Computed values

Q: What does DFT-r2SCAN give for MgNbPd<sub>4</sub> [C2/m, No. 12]?
A: The plasma energy ħω_p is 4.79 eV, the √⟨v_F²⟩ is 5.28 ×10⁵ m/s, the λ × ρ<sub>0</sub> is 11.9 ×10⁻¹⁶ Ω m², the lowest Drude plasma frequency is 3.62 eV, the highest plasma frequency ω<sub>p</sub> in any direction is 6.41 eV and the resistivity × MFP along the best axis is 6.83 ×10⁻¹⁶ Ω m².

Task: estimate the DFT-r2SCAN result for Mn3Fe [Pmm2].
Answer: shear modulus of elasticity 50.9 GPa, Young's modulus E 129 GPa, Poisson's ratio ν 0.26, density 6.61 g/cm3, hydrostatic bulk modulus 89.4 GPa and elastic anisotropy index Aᵁ 1.6

Task: estimate the DFT-r2SCAN result for Si<sub>6</sub>TiW<sub>2</sub> [C222, No. 21].
Answer: average interband contribution to Im(ε) in the 800–2500 nm range 18

Q: What does DFT-r2SCAN give for Mg<sub>3</sub>PdPt<sub>2</sub>Sc<sub>3</sub> [P-62m, No. 189]?
A: The electronic DOS at the Fermi energy is 0.91 per eV per atom.

Task: estimate the DFT-r2SCAN result for B2 CuTi [Pm-3m, No. 221].
Answer: reflectance dip wavelength 720 nm and reflectance at the local minimum of the reflection spectrum 45 %

Q: What does DFT-r2SCAN give for MoCo2Ge3 [Pmc21]?
A: The average partial charge on molybdenum by Bader partitioning is 0.45 e, the average partial charge on cobalt by Bader partitioning is -0.05 e and the average partial charge on germanium by Bader partitioning is -0.12 e.

Task: estimate the DFT-r2SCAN result for Ca<sub>2</sub>In<sub>3</sub>Ir<sub>2</sub> [C2/m, No. 12].
Answer: average volume of calcium atoms by Bader partitioning 14.2 Å³, average volume of iridium atoms by Bader partitioning 28.8 Å³ and average volume of indium atoms by Bader partitioning 23.3 Å³

Task: estimate the r2SCAN+U result for Mg<sub>2</sub>O<sub>11</sub>P<sub>3</sub>V [P2<sub>1</sub>/c, No. 14].
Answer: average volume per atom 11.5 Å³ per atom

Q: What does DFT-r2SCAN give for Fe<sub>2</sub>OS<sub>2</sub>Sr [Pmmn, No. 59]?
A: The mean Fe spin magnetic moment including the spin polarization it induces is 4 μB.

Q: What does DFT-r2SCAN give for CaSc4Ga5 [P4/mmm]?
A: The elastic stiffness C11 is 82.5 GPa, the elastic stiffness C12 is 64.7 GPa, the elastic stiffness C13 is 63.7 GPa, the elastic stiffness C33 is 91.8 GPa, the elastic stiffness C44 is 65.1 GPa and the elastic stiffness C66 is 66.5 GPa.

Task: estimate the r2SCAN+rVV10 result for C<sub>6</sub>H<sub>13</sub>N<sub>3</sub>O<sub>9</sub>S<sub>2</sub> [P-1, No. 2].
Answer: electron DOS mass m<sub>de</sub> 8.7 mₑ, effective density of states at the conduction band edge at 300 K 6.4e+20 per cm³, spacing of the two lowest CBs 0.07 eV, hole density-of-states effective mass 22 mₑ, N<sub>V</sub> (300 K) 2.5e+21 per cm³ and splitting of the top two valence bands 0.00 eV

Task: estimate the r2SCAN+rVV10 result for GaC<sub>3</sub>H<sub>7</sub>S<sub>2</sub> [P-1, No. 2].
Answer: hole effective mass at 16° from the a axis 2.1 mₑ, hole mass 16° off the ab-plane normal 4.9 mₑ and hole effective mass at 5° from the b axis 14 mₑ

Task: estimate the r2SCAN+rVV10 result for Li<sub>3</sub>PuSc<sub>2</sub>Te<sub>6</sub> [C2/m, No. 12].
Answer: theoretical direct gap E<sub>g</sub>^dir 0.81 eV and theoretical band gap with SOC 0.57 eV

Task: estimate the r2SCAN+rVV10 shifted to the HSE06 gap result for C5H6N2S [C2/c].
Answer: refractive index n (λ → ∞) 1.94, high-frequency dielectric constant ε<sub>∞</sub> 3.74, index of refraction at 589 nm 2.04, static electronic birefringence 0.396, refractive-index anisotropy at 589 nm 0.515 and reciprocal dispersive power 11

Q: What does DFT-r2SCAN give for Ga<sub>5</sub>Hf<sub>2</sub>Ni<sub>3</sub> [Cmc2<sub>1</sub>, No. 36]?
A: The E<sub>form</sub> is -0.53 eV atom⁻¹.

Q: What does r2SCAN shifted to the HSE06 gap give for CdF<sub>6</sub>Te [R-3, No. 148]?
A: The n(E ⊥ c) at 589 nm is 1.70 and the refractive index along the c axis at 589 nm is 1.72.